First-principles data

CaGaNi2 in No. 194 | HSE06 hybrid DFT | D(E) averaged from about 0.2 eV below to about 0.2 eV above E_F: 0.469 states/eV per atom
CoPt3 in No. 139 | r2SCAN meta-GGA | D(E) averaged from about 0.2 eV below to about 0.2 eV above E_F: 1.016 states/eV per atom | average Fermi velocity: 3.195 10⁵ m/s | spin polarisation of the electronic states near the Fermi level: -29.82 % | G_H: 93.22 GPa | polycrystalline Young's modulus (Hill): 248.0 GPa | elastic constant C11: 327.3 GPa